First-principles data

* supported Ni6 cluster on low-cristobalite SiO<sub>2</sub>(101) covered with OSiMe3 at 2.4 groups/nm² and OH at 2.4 groups/nm², lowest form found, unreacted with the surface: DFT-PBEsol (remark: the same calculation in r2SCAN+rVV10 missed its lab check; may include a change of the surface itself; an atom lies within the surface; includes the cost of raising sunken adatoms to the surface; rests on an intact structure that is metastable against reacting with the surface) energy released per atom when isolated adatoms aggregate into the cluster (positive if exothermic) 0.91 eV, energy required to detach a single atom from the cluster onto the bare surface as an isolated adatom 1.55 eV